Calculated properties

With r2SCAN on HSE06 geometries, we obtain for interstitial Sc in diamond cubic Si [Fd-3m] (charge +2, spin 1/2, about C3v symmetry, nucleus: Si with 4 Si at 2.36 Å, 4.53 Å from the atom with the most spin, mean of 3 alike) an integrated spin magnetization in the atom's Voronoi volume of 0.006 electrons. Calculations on the Hf(i) defect in m-HfO2 (charge -1, spin 1/2, about C1 symmetry, nucleus: Hf with 7 O at 2.12 to 2.28 Å and 1 Hf at 2.65 Å, 2.65 Å from the atom with the most spin) with HSE06 yield an integrated spin magnetization in the atom's Voronoi volume of 0.230 electrons, a l = 0 projected spin population in the atom's PAW sphere of 0.003 electrons, an integrated p spin density inside the atomic PAW sphere of 0.006 electrons and a Nd↑ − Nd↓ in the atom's PAW sphere of 0.182 electrons. Calculations on the (N(C) + F(C)) complex in 4H-SiC [P63mc] (4H polytype, charge -1, spin 1/2, on the hexagonal site of C and the quasi-cubic site of C, about C1 symmetry, nucleus: Si with 3 C at 1.88 to 1.96 Å and 1 F at 2.01 Å, with the most spin) with DD-PBE0 on HSE06 geometries yield an integrated spin magnetization in the atom's Voronoi volume of 0.241 electrons. Calculations on a vacancy of Si in beta-Si3N4 [P63/m] (charge -1, spin 1/2, about C1 symmetry, nucleus: Si with 4 N at 1.73 to 1.74 Å, 3.92 Å from the atom with the most spin) with PBEsol on HSE06 geometries yield an integrated spin magnetization in the atom's Voronoi volume of 0.004 electrons.